monoclinic Y$_{4}$CI$_{5}$ (No. 12) by r²SCAN+rVV10 → minimum yttrium–carbon bond distance d$_{min}$ 2.41 angstrom, minimum yttrium–iodine bond distance d$_{min}$ 3.05 angstrom
NiPt2O2(AsO4) (C2/c) by r²SCAN+U → magnetic moment 0.0 μ_B/atom
orthorhombic Na$_{2}$ScCrF$_{8}$ (No. 65) by r²SCAN+U → DOS effective mass m$_{d}$* of the conduction band 16 mₑ, effective density of states in the conduction band at 300 K 1.6e+21 cm^-3, energy difference from the first conduction band to the next with the same spin 0.33 eV, separation between the spin-up and spin-down conduction band minima 0.79 eV, m$_{dh}$* 17 mₑ, effective density of states for holes at T = 300 K 1.8e+21 cm^-3
U2SbO2 (I4/mmm) by r²SCAN → volume 20 Å3/atom
orthorhombic CrPtB (No. 63) by r²SCAN → L* value 82, CIELAB a* 2, CIELAB b* 6, chroma (C*$_{ab}$) 6
monoclinic K$_{4}$Ge$_{2}$O[B$_{4}$O$_{8}$(OH)]$_{2}$ (No. 15) by r²SCAN+SOC → hole-band spin splitting 0.00 meV, valence-band spin-splitting coefficient α 0.00 eV Å, CB spin splitting 0.00 meV, linear spin-splitting coefficient of the conduction band 0.00 eV Å
monoclinic Ba$_{3}$Pd$_{4}$In$_{7}$ (No. 12) by r²SCAN → DOS at E$_{F}$ 0.44 per eV per atom
orthorhombic Sc$_{4}$GeCBi (No. 63) by r²SCAN → resistivity–mean free path product along the worst axis 28.0 ×10⁻¹⁶ Ω m²
monoclinic Ba$_{2}$SrGe$_{12}$O$_{27}$ (No. 5) by r²SCAN → DOS effective mass m$_{d}$* of the conduction band 0.39 mₑ, effective density of states in the conduction band at 300 K 6e+18 cm^-3, energy separation to the next conduction band 1.61 eV, effective hole mass 5.4 mₑ, m$_{dh}$* 15 mₑ, effective density of states for holes at T = 300 K 1.4e+21 cm^-3
Rb4U3SnO12 (Im-3m) by HSE → calculated energy gap including spin-orbit interaction 2.14 eV
orthorhombic Zr$_{6}$Co$_{2}$Sn (No. 71) by r²SCAN → average Zr Bader charge 0.93 e, average Co Bader charge -1.95 e, average Sn Bader charge -1.70 e
rhombohedral Mn$_{2}$RhN (No. 166) by r²SCAN → V$_{zz}$ at the N nucleus -1.02 ×10²¹ V/m², EFG asymmetry (N) 0.56, absolute value of the nuclear quadrupole coupling constant of nitrogen 0.504 MHz, highest NQR transition frequency for N 0.448 MHz
orthorhombic Sc$_{2}$Cu$_{3}$Ga (No. 69) by r²SCAN → hyperbolic window width 0.00 eV, mean interband ε″ (800–2500 nm) 39
orthorhombic Fr$_{2}$Co$_{3}$S$_{4}$ (No. 72) by r²SCAN+rVV10 → largest local spin moment inside an integration sphere 2.25 Bohr magnetons, energy of the lowest competing magnetic order relative to the lowest altermagnetic order -71 meV per magnetic atom
orthorhombic ScPt$_{2}$Ge (No. 63) by r²SCAN → Sc-3d N(E$_{F}$) per eV per Sc atom 0.31, Pt-5d N(E$_{F}$) per eV per Pt atom 0.18, Ge-4s N(E$_{F}$) per eV per Ge atom 0.025, Ge-4p N(E$_{F}$) per eV per Ge atom 0.29
trigonal ZnFeIrO$_{6}$ (No. 163) by r²SCAN+U → ∂E$_{g}$/∂p -5.8 meV/GPa, calculated V(dE_g/dV) 0.75 eV, calculated direct-gap volume deformation potential a$_{V}$ 0.75 eV, volume dependence of the magnetic moment, ∂ln m/∂ln V 0.31, bulk modulus −V(∂P/∂V) 131 GPa